DFT results

| compound | case | theory | remark | ΔE_seg, most stable site, referenced to the like site in bulk CuAl2 (negative for binding) [eV] |
|---|---|---|---|---|
| Ru substituting for Al at the Σ5 (310)[001] symmetric tilt grain boundary in θ-CuAl2 | 1.1 solute atoms/nm² | RPBE | not checked against measurements; may include another fault beside the boundary | -0.73 |